Calculated properties

formula	space group	system	functional	computed direct band gap [eV]	experiment
NaCl-type BaO	-	-	PBE0	4.03	smallest direct gap = 3.98 eV (NaCl type, single crystal, 2 K, direct gap at X point)
NaGe3P3	Pmc21	on the r2SCAN structure	r2SCANh	2.16	-